Simulation summary

Compound  Space group  Case  experiment  Theory  Result
MnCoNi₂  Pmmm  -  -  MEAM (force field)  shear modulus (Hill average) 72.23 GPa; Young's modulus (Hill average) 191.4 GPa
Ag2As2SnS6  P-3  -  -  DFT (PBE)  formation energy -0.2 eV/atom
Mg₂SnGeN₄  Pc  -  -  DFT (PBEsol)  hole mass (harmonic mean over directions) 0.487 m_e
InNa₃O₂  Pmmm  -  -  SevenNet-l3i5 (machine-learned potential)  formation energy -0.9 eV/atom
MnSe  Cmc21  -1% uniaxial strain along [010]  unstrained MnSe (NaCl type, Fm-3m): band gap 2.5 eV  DFT (PBEsol)  calculated band gap 1.3 eV
Sr₄HfO₆  R-3c  -  -  DFT (PBE)  volume 16 Å³/atom
NbWCN  P3m1  -  -  r2SCAN meta-GGA  density of states within about 0.2 eV of the Fermi level 0.244 states/eV per atom; mean Fermi velocity 3.911 10⁵ m/s
YLuO₃  R-3c  -  -  DFT (PBE)  electron effective mass 0.46 m_e